Calculated properties

P at the Σ9 (221)[1-10] symmetric tilt grain boundary in bcc Mo, substituting on the most compressed Mo site, one solute atom per 0.89 nm² | DFT (r2SCAN) (remark: this method missed its lab check) | segregation energy from a substitutional site in bulk Mo (negative if bound): -2.27 eV